Computed values

Calculations on an O atom (bonded to 3 In and 1 Zn; 3.85 Å from the defect) at an O vacancy with one H 4.2 Å away (charge -1; as H on metal; the missing O was bonded to 1 In and 2 Ga; the metals nearest to the vacant site are Zn at 1.7 Å, In at 1.8 Å, In at 2.3 Å, In at 2.4 Å and Ga at 3.5 Å) in amorphous InGaZnO_x (In/Ga/Zn molar ratio 4/1/1) with LAK on r²SCAN geometries (remark: such values missed their lab check; a learned potential made the glass; metals trap two of the electrons, and in HSE06 such forms are almost never as stable as charge +1) yield a ¹⁷O C_Q of -1.97 MHz.
With r²SCAN, we obtain for an O atom (bonded to 3 Ga; 2.78 Å from the defect) at an O vacancy with one H 2.2 Å away (charge -1; as H on metal; the missing O was bonded to 2 Ga and 1 Zn; the metals nearest to the vacant site are Ga at 1.6 Å, Ga at 1.7 Å, Zn at 2.4 Å, Ga at 3.0 Å and Ga at 3.1 Å) in gallium zinc oxide (amorphous, 5 Ga per 1 Zn) (remark: such values missed their lab check; a learned potential made the glass; metals trap two of the electrons) a ¹⁷O C_Q of 6.05 MHz and an asymmetry parameter of the nuclear quadrupole interaction of 0.36.
With r²SCAN with semicore states, we obtain for an O atom (bonded to 3 Ga at 1.90 to 1.93 Å) in indium gallium oxide (amorphous, 1 In per 5 Ga) (defect-free, melt-quenched sample 5) (remark: such values missed their lab check; a learned potential made the glass) a ¹⁷O C_Q of 5.06 MHz.
With r²SCAN, we obtain for an O atom (bonded to 3 Ga; 2.45 Å from the defect) at an O vacancy holding one H (charge -1; as H on metal; the missing O was bonded to 2 Ga and 2 Zn; nearest metals Ga at 1.6 Å, Ga at 2.1 Å, Zn at 2.4 Å, Zn at 3.3 Å and Zn at 3.4 Å) in gallium zinc oxide (amorphous, 2 Ga per 1 Zn) (remark: such values missed their lab check; a learned potential made the glass; metals trap two of the electrons; includes a lasting rearrangement of the glass) a ¹⁷O C_Q of 5.07 MHz and an asymmetry parameter of the nuclear quadrupole interaction of 0.39.
With LAK on r²SCAN geometries, we obtain for an O atom (bonded to 1 In, 1 Ga and 1 Zn; 3.85 Å from the defect) at an O vacancy holding one H (charge -1; as H on metal; the missing O was bonded to 1 In, 1 Ga and 2 Zn; nearest metals Ga at 1.7 Å, Zn at 1.9 Å, Zn at 1.9 Å, In at 2.6 Å and Ga at 3.2 Å) in amorphous In-Ga-Zn oxide (In:Ga:Zn = 4:2:3) (remark: such values missed their lab check; a learned potential made the glass; metals trap two of the electrons, and in HSE06 such forms are almost never as stable as charge +1) a ¹⁷O C_Q of 3.80 MHz.
With LAK on r²SCAN geometries, we obtain for an O atom (bonded to 3 In and 1 Ga; 3.10 Å from the defect) at an O vacancy (charge 0; the missing O was bonded to 1 In and 2 Zn; nearest metals Zn at 1.7 Å, Zn at 1.8 Å, In at 1.8 Å, In at 3.2 Å and Ga at 3.5 Å) in amorphous In-Ga-Zn oxide (In:Ga:Zn = 3:1:2) (remark: such values missed their lab check; a learned potential made the glass) a ¹⁷O C_Q of 2.66 MHz.
Calculations on an O atom (bonded to 4 Zn at 1.89 to 2.12 Å) in gallium zinc oxide (amorphous, 1 Ga per 2 Zn) (defect-free, melt-quenched sample 4) with r²SCAN with semicore states (remark: such values missed their lab check; a learned potential made the glass; the sign means little, as η is near 1) yield a ¹⁷O C_Q of 2.16 MHz.
With r²SCAN, we obtain for an O atom (bonded to 1 In and 2 Ga; 2.98 Å from the defect) at interstitial H (charge -1; as H on metal; nearest metals In at 1.8 Å, In at 1.8 Å, Ga at 3.0 Å, Ga at 3.1 Å and In at 3.3 Å) in indium gallium oxide (amorphous, 2 In per 1 Ga) (remark: such values missed their lab check; a learned potential made the glass; usually not the lowest form at this charge) a ¹⁷O C_Q of 5.54 MHz and an asymmetry parameter of the nuclear quadrupole interaction of 0.18.
With r²SCAN, we obtain for an O atom (bonded to 1 In and 2 Zn; 3.77 Å from the defect) at an O vacancy (charge +2; the missing O was bonded to 1 Ga and 2 Zn; nearest metals Zn at 2.0 Å, Ga at 2.4 Å, Zn at 2.7 Å, Zn at 2.8 Å and Ga at 3.3 Å) in amorphous In-Ga-Zn oxide (In:Ga:Zn = 2:1:3) (remark: such values missed their lab check; a learned potential made the glass; includes a lasting rearrangement of the glass) a ¹⁷O C_Q of 4.24 MHz and an asymmetry parameter of the nuclear quadrupole interaction of 0.73.
Calculations on an O atom (bonded to 3 Ga; 3.55 Å from the defect) at an O vacancy holding one H (charge +1; as H on metal; the missing O was bonded to 2 Ga and 1 Zn; nearest metals Ga at 1.7 Å, Ga at 2.2 Å, Zn at 2.7 Å, Ga at 2.9 Å and Ga at 3.5 Å) in amorphous In-Ga-Zn oxide (In:Ga:Zn = 1:4:1) with r²SCAN (remark: such values missed their lab check; a learned potential made the glass) yield a ¹⁷O C_Q of 5.91 MHz and an asymmetry parameter of the nuclear quadrupole interaction of 0.23.
With LAK on r²SCAN geometries, we obtain for an O atom (bonded to 1 In, 2 Ga and 1 Zn; to 1 In and 2 Ga without the defect; 3.69 Å from the defect) at interstitial H (charge -1; as a hydroxyl; nearest metals Ga at 2.5 Å, In at 2.7 Å, In at 2.8 Å, In at 3.0 Å and Ga at 3.0 Å) in amorphous InGaZnO_x (In/Ga/Zn molar ratio 2/3/1) (remark: such values missed their lab check; a learned potential made the glass; it may ionize in a larger cell; metals trap two of the electrons, and in HSE06 such forms are almost never as stable as charge +1) a ¹⁷O C_Q of 1.97 MHz.
With LAK on r²SCAN geometries, we obtain for an O atom (bonded to 2 In and 1 Zn at 1.88 to 2.09 Å) in indium zinc oxide (amorphous, 2 In per 1 Zn) (defect-free, melt-quenched sample 8) (remark: such values missed their lab check; a learned potential made the glass) a ¹⁷O C_Q of 3.71 MHz.
With r²SCAN, we obtain for an O atom (bonded to 2 In and 2 Zn; 3.00 Å from the defect) (the lower in coupling of 2 such) at an O vacancy holding one H (charge +1; as H on metal; the missing O was bonded to 2 In and 2 Zn; nearest metals In at 1.9 Å, Zn at 2.0 Å, Zn at 2.2 Å, In at 3.0 Å and Ga at 3.0 Å) in amorphous InGaZnO_x (In/Ga/Zn molar ratio 1/1/4) (remark: such values missed their lab check; a learned potential made the glass) a ¹⁷O C_Q of -4.08 MHz and an asymmetry parameter of the nuclear quadrupole interaction of 0.62.
Calculations on an O atom (bonded to 1 In and 2 Zn; to 1 In and 3 Zn without the defect; 2.26 Å from the defect) at an O vacancy holding one H (charge +1; as H on metal; the missing O was bonded to 1 In and 3 Zn; nearest metals Zn at 2.1 Å, Zn at 2.2 Å, Zn at 2.4 Å, In at 2.4 Å and Zn at 3.1 Å) in indium zinc oxide (amorphous, 1 In per 5 Zn) with r²SCAN (remark: such values missed their lab check; a learned potential made the glass) yield a ¹⁷O C_Q of -3.76 MHz and an asymmetry parameter of the nuclear quadrupole interaction of 0.61.
With r²SCAN, we obtain for an O atom (bonded to 2 Ga and 1 Zn; to 3 Ga without the defect; 3.37 Å from the defect) at an O vacancy (charge +2; the missing O was bonded to 1 Ga and 2 Zn; nearest metals Zn at 2.5 Å, Zn at 2.5 Å, Ga at 2.8 Å, Ga at 3.1 Å and Ga at 3.4 Å) in amorphous Ga-Zn oxide (Ga:Zn = 1:1) (remark: such values missed their lab check; a learned potential made the glass; includes a lasting rearrangement of the glass) a ¹⁷O C_Q of 4.65 MHz and an asymmetry parameter of the nuclear quadrupole interaction of 0.51.
Calculations on an O atom (bonded to 3 In and 1 Zn; 3.10 Å from the defect) at an O vacancy (charge +2; the missing O was bonded to 2 In and 2 Zn; nearest metals Zn at 2.4 Å, In at 2.5 Å, Zn at 2.7 Å, In at 2.8 Å and Zn at 2.9 Å) in amorphous In-Zn oxide (In:Zn = 1:1) with r²SCAN (remark: such values missed their lab check; a learned potential made the glass) yield a ¹⁷O C_Q of -3.25 MHz and an asymmetry parameter of the nuclear quadrupole interaction of 0.32.